Computed values

crystal, symmetry, case, method, remark, result
TiCo3Ni5, Imm2, -, OFR2, -, density of states within about 0.2 eV of the Fermi level 1.083 states/eV per atom; spin polarisation near the Fermi level -61.65 %; largest spin moment on one atom 1.580 μB
Mn6C, P-31m, -, DFT-LDA, -, density of states within about 0.2 eV of the Fermi level 0.971 states/eV per atom
Sr2Ni2Al, Immm, -, DFT (PBEsol), -, density of states within about 0.2 eV of the Fermi level 0.541 states/eV per atom
strontium digallide, P6/mmm, +3% [1-100] uniaxial strain, DFT (PBEsol), -, "density of states within about 0.2 eV of the Fermi level 0.476 states/eV per atom; mean Fermi velocity 5.212 10⁵ m/s; uniaxial stress, positive in tension 3.151 GPa"
PtNO2F6, Cmmm, 8 GPa, revTPSS, -, density of states within about 0.2 eV of the Fermi level 0.556 states/eV per atom; spin polarisation near the Fermi level -74.11 %; largest spin moment on one atom 0.449 μB
TiNiCo2, P4/mmm, -, SOGGA11, -, density of states within about 0.2 eV of the Fermi level 1.169 states/eV per atom; mean Fermi velocity 2.144 10⁵ m/s; spin polarisation near the Fermi level -18.15 %; largest spin moment on one atom 0.658 μB; magnetocrystalline anisotropy (positive for an easy axis) 0.013 meV/atom; magnetocrystalline anisotropy per volume (positive for an easy axis) 0.188 MJ/m³
YB2C, Pmma, -, r2SCAN meta-GGA, -, density of states within about 0.2 eV of the Fermi level 0.241 states/eV per atom
La6Co2Ni, P-31m, -, DFT-LDA, -, density of states within about 0.2 eV of the Fermi level 1.087 states/eV per atom
CaRhCl6, R-3, -, DFT (PBEsol), -, density of states within about 0.2 eV of the Fermi level 0.749 states/eV per atom
MgHg3S2Se2, R-3m, -, rVV10, -, density of states within about 0.2 eV of the Fermi level 0.425 states/eV per atom
PtTe2, P-3m1, +1% biaxial strain in the (0001) plane, DFT (PBEsol), -, "density of states within about 0.2 eV of the Fermi level 0.434 states/eV per atom; energy relative to the unstrained cell 2.364 meV/atom; mean in-plane stress, positive in tension 1.650 GPa"
Ti2V2C3, R3m, under biaxial strain of +1% in the (0001) plane, LAK, -, density of states within about 0.2 eV of the Fermi level 0.372 states/eV per atom
AuSbSe, C2/m, -, r2SCAN+D4, -, density of states within about 0.2 eV of the Fermi level 0.194 states/eV per atom
Ta2MoSe4Te2, P3m1, +4.5% biaxial strain in the (0001) plane, HSE06 hybrid DFT, -, density of states within about 0.2 eV of the Fermi level 0.586 states/eV per atom
V6MoFe, Cmmm, -, SCAN+rVV10, -, density of states within about 0.2 eV of the Fermi level 0.996 states/eV per atom; energy relative to the P4/mmm structure -4.28 meV/atom
W3Ru2Ni, P4/mmm, -, HSE03, -, density of states within about 0.2 eV of the Fermi level 0.676 states/eV per atom; shear modulus (Hill average) 130.8 GPa; Young's modulus (Hill average) 343.9 GPa; elastic constant C11 559.1 GPa; elastic constant C12 133.1 GPa; elastic constant C13 246.9 GPa
titanium monosilicide, Cmmm, +1.5% [001] uniaxial strain, r2SCAN meta-GGA, -, "density of states within about 0.2 eV of the Fermi level 0.511 states/eV per atom; mean Fermi velocity 4.608 10⁵ m/s; energy relative to the unstrained cell 1.994 meV/atom; uniaxial stress, positive in tension 2.895 GPa"
MnNi5, P-62m, under biaxial strain of -1.5% in the (0001) plane, DFT (PBEsol), -, "density of states within about 0.2 eV of the Fermi level 1.399 states/eV per atom; spin polarisation near the Fermi level -18.67 %; largest spin moment on one atom 2.798 μB; energy relative to the unstrained cell 6.062 meV/atom; mean in-plane stress, positive in tension -6.334 GPa"
InMoN2, Pmm2, -, r2SCAN meta-GGA, -, density of states within about 0.2 eV of the Fermi level 0.462 states/eV per atom; mean Fermi velocity 4.097 10⁵ m/s
ruthenium monoboride, P-6m2, -0.8% [11-20] uniaxial strain, r2SCAN meta-GGA, -, "density of states within about 0.2 eV of the Fermi level 0.257 states/eV per atom; mean Fermi velocity 7.066 10⁵ m/s; energy relative to the unstrained cell 1.009 meV/atom; uniaxial stress, positive in tension -3.981 GPa"
IrPb, P63/mmc, -, optB88-vdW, -, density of states within about 0.2 eV of the Fermi level 0.591 states/eV per atom; mean Fermi velocity 5.148 10⁵ m/s; shear modulus (Hill average) 40.65 GPa; Young's modulus (Hill average) 110.5 GPa; elastic constant C11 155.1 GPa; elastic constant C12 107.2 GPa
Sb5Se2, I4/mmm, -, HSE12, doubtful, density of states within about 0.2 eV of the Fermi level 0.478 states/eV per atom
Ti3Co3Al2, R32, -, HSE06 hybrid DFT, -, density of states within about 0.2 eV of the Fermi level 0.498 states/eV per atom
V4RhPt, F-43m, -, DFT-LDA, -, density of states within about 0.2 eV of the Fermi level 0.943 states/eV per atom